DFT results

tetragonal In5AlP6 (space group P-4m2); DFT-PBE; hole mass (harmonic mean over directions): 0.153 m_e
tetragonal PbAl7 (space group P4/mmm); PET-OMat-S (machine-learned potential); formation energy: 0.16 eV/atom
tetragonal Zr2CN (space group P4/mmm), -1.5% uniaxial strain along [001]; DFT-PBEsol; volume: 12.2 Å³/atom
tetragonal BeSO4 (beryllium sulfate) (space group I-4); DFT-PBEsol; mean electron effective mass: 0.61 m_e